DFT results

According to B3LYP-D4/C-PCM, the second intermediate in the aqueous cleavage of the Ge-O bond of Ge(OGeH3)(OH)2-OGeH3 (a cluster model of GeO2) by H2O2 (keeping its O-O bond) (3 further explicit waters, etchant at 1 mol/L, associative path; at this point: adduct) has a germanium–oxygen separation along the bond to the leaving group of 1.986 angstrom.
According to B3LYP-D4/C-PCM, Int2 (Ge(OH)3-OGeH3 + HF, Ge–O cleavage, GeO2 cluster model, aq.) (3 further explicit waters, etchant at 1 mol/L, associative path; at this point: adduct) has a germanium–oxygen separation along the bond to the leaving group of 1.941 angstrom, a new Ge–F bond length of 1.858 angstrom and an angle between the newly formed bond and the leaving-group bond of 179 deg.